Calculated properties

We ran r²SCAN on a neutral V_O center (3-fold site) in NaLiTaNbO₆ in R3 (40-atom cell, from the pure elements) (remark: doubtful: it includes the strain energy of another functional's geometry) and found that its defect formation energy is 6.5 eV.

When YVSi2 in Pmc21 is calculated with PBEsol, the calculated band gap is 0.0 eV.

When a neutral Siᵢ center in GeSi₂ in I-4m2 (30-atom cell, Si-rich) is calculated with rSCAN (remark: doubtful: it includes the strain energy of another functional's geometry), the defect formation energy is 4.3 eV.

We ran LDA on a (10-10)-oriented AuAgSn₂ surface in P-3m1 (3.7 Å film) and found that its surface energy is 0.7 J/m².